First-principles data

| Formula | Symmetry | Theory | Bulk modulus B0 [GPa] | experiment |
|---|---|---|---|---|
| Fe2Sc4SiGe3 | No. 8 | MACE-MPA-0 (machine-learned potential) | 91 | - |
| Ti2CSn | C2/m | DFT (r2SCAN) | 138 | Ti2CSn (MAX phase, P63/mmc): bulk modulus 152 GPa |
| Ti2VGe6 | No. 21 | PET-OMat-S (machine-learned potential) | 119 | - |
| Pt4NiAl4Co | Amm2 | DFT (r2SCAN) | 198 | - |
| Ti3Nb13 | Amm2 | PET-MAD-S 1.6 (machine-learned potential) | 117 | - |
| W3TaMo2Al2 | No. 25 | EAM (force field) | 247 | - |
| TaMo4CN4 | No. 156 | MACE-MPA-0 (machine-learned potential) | 400 | - |
| InGa2Te2Se | Cm | PET-MAD-S 1.6+D3(BJ) (machine-learned potential) | 24 | - |
| Pd2Ni | No. 139 | MEAM (force field) | 189 | - |
| Ti6C3N2 | C2/m | PET-OMat-S (machine-learned potential) | 209 | - |
| Cu3AgSi2Se6 | No. 1 | PET-OMat-S (machine-learned potential) | 60 | - |
| ZrCuGe | I4/mmm | hybrid DFT (HSE06) | 135 | - |
| Y6Rh5Cu | No. 65 | DFT (PBEsol) | 112 | - |
| Zr2Ni4ZnAl | No. 164 | DFT (PBEsol) | 162 | - |
| PbCdSTe | No. 160 | PET-OMat-S (machine-learned potential) | 47 | - |
| FrRbK2Cl4 | P2/m | DFT (PBEsol) | 17 | - |